Simulation summary

MACE-MPA-0 (machine-learned potential) predicts that BaSrCrTaO6 (space group F-43m) (at 2 GPa) (remark: not the ground state) has a lowest zone-center optical phonon frequency (negative if imaginary) of 40.44 1/cm. DFT (LDA) predicts that Ca2BiBr (space group R-3m) (+2% uniaxial strain along [0001], other dimensions held) has a lowest zone-center optical phonon frequency (negative if imaginary) of 45.10 1/cm. DFT-PBEsol gives BaCu2GeS4 (space group P3121) ((0001) biaxial strain, ε = -0.8%) a lowest zone-center optical phonon frequency (negative if imaginary) of 47.82 1/cm. DFT-r2SCAN predicts that Ag2ZnSiO4 (space group I-42m) has a lowest zone-center optical phonon frequency (negative if imaginary) of 23.63 1/cm. HISS predicts that Zr2PdSb3 (space group P-4m2) has a lowest zone-center optical phonon frequency (negative if imaginary) of 55.16 1/cm. PET-OMAD-S+D3(BJ) (machine-learned potential) predicts that H2SO4 (space group C2/c) (at 3 GPa) has a lowest zone-center optical phonon frequency (negative if imaginary) of 62.37 1/cm. DFT-HSE06 predicts that alpha-VIr (space group Cmmm) (-2.4% [010] uniaxial strain) has a lowest zone-center optical phonon frequency (negative if imaginary) of 134.6 1/cm. MACE-MPA-0 (machine-learned potential) gives Ge4Sn (space group R3m) a lowest zone-center optical phonon frequency (negative if imaginary) of 37.02 1/cm.